[transition-state theory on optB88-vdW//r2SCAN+rVV10] a-SiO₂ (4.1 OH/nm²), reaction O-[C3H9Si]* + Ir(acac)3 → O-Ir(acac)2* + [C3H9Si]acac (Ir(acac)3 = tris(acetylacetonato)iridium) at a full inhibitor layer of (dimethylamino)trimethylsilane (bound by SiMe3(NMe2) + H* → SiC3H9* + C2H7N; 2.8 per nm²), 1.45 nm² cell, gas at 10 Pa (remark: not checked against measurements; crowded by its periodic images; from a constrained structure, not a true saddle; one patch of a glass that a learned potential made; the final products' energy is unknown; the slab has a lower form; with estimated vibrations): log10 of the net turnover frequency in s⁻¹ at 150 °C, neglecting competing reactions = -50.6, log10 of the net turnover frequency in s⁻¹ at 250 °C, neglecting competing reactions = -41.8, log10 of the net turnover frequency in s⁻¹ at 350 °C, neglecting competing reactions = -35.8
[transition-state theory on r2SCAN+rVV10] bare Ru(0001), reaction Ru(tmm)(CO)3 → C7H5O3Ru* + H* (by C-H scission; Ru(tmm)(CO)3 = tricarbonyl(trimethylenemethane)ruthenium) at a full inhibitor layer of 1-hexyne (bound by BuCCH → C6H9* + ½ H2; 6.3 per nm²), 1.57 nm² cell, gas at 10 Pa (remark: not checked against measurements; a structure isn't fully relaxed; from a constrained structure, not a true saddle; the final products' energy is unknown; with estimated vibrations): log10 of the net turnover frequency in s⁻¹ at 150 °C, neglecting competing reactions = -94.3, log10 of the net turnover frequency in s⁻¹ at 250 °C, neglecting competing reactions = -76.5, log10 of the net turnover frequency in s⁻¹ at 350 °C, neglecting competing reactions = -64.4